Simulation summary

formula, space group, case, method, result, measured
SrGeN2, No. 14, -, "the study of doping limits (r²SCAN+rVV10, against HSE06's band edges)", E_F − E_V at the p-type doping limit 1.16 eV, -
Co2Al, No. 164, -, r2SCAN, formation energy of the most stable exchange antisite pair -0.03 eV, -
Ba2ScMoO6, I4/mmm, -, r²SCAN+U, largest atomic magnetic moment 0.51 μB; μ_0M 0.00 T; E(lowest non-FM order) − E(FM) -25 meV per magnetic atom, -
alpha-zinc phosphate, -, -, HSE06, formation energy -2.08 eV/atom, "Zn3(PO4)2 (phase not stated): formation enthalpy = -2899.5 kJ/mol, or -2.3116 eV/atom (298 K)"
TiSi2O6, No. 5, -, HSEsol, magnetization M 0.00 Bohr magnetons per atom, -
ordered Cd0.75Zn0.25O, No. 31, neutral Cd-site vacancy, r2SCAN, net moment change per monovacancy (ΔM_vac) 1.62 μB, -
Sc2Rh3Ga, No. 164, -, r2SCAN, formation energy -1.03 eV/atom, -
Tl2SnAs2O6, No. 164, -, r²SCAN+rVV10, magnetization M 0.00 Bohr magnetons per atom, -
WBe16Sn7Ge8As32, P-4, -, r2SCAN, cell volume per atom 20.9 Å³ per atom, -
Zr8C3N2, C2/m, (221) surface, r²SCAN+rVV10, E_vac − E_F 3.53 eV, -
SrMg7Hg8Cd16Se32, No. 111, -, HSEsol, calculated SOC-corrected band gap 1.39 eV; density ρ 5.74 g/cc; decomposition energy (negative if stable) 28 meV/atom, -
zinc (Zn), No. 225, -, r²SCAN+rVV10, magnetization M 0.00 Bohr magnetons per atom, -
BiNiO(AsO4), No. 14, -, r²SCAN+U, calculated lowest direct bandgap 3.69 eV, -
Y16Al15RuO48, No. 2, (102) face, r2SCAN, surface energy per unit area 1.67 J/m², -
ZrSn2, Fddd, (131) surface, RPBE, RPBE adsorption energy of N -0.92 eV, -
V20GaSi4C7, Cmm2, (110) surface, r2SCAN, surface energy per unit area 2.64 J/m², -